DFT results

compound	symmetry	functional	cell volume per atom [Å3/atom]
La3Ni2Si3	Cmcm, #63	GGA-PBEsol	21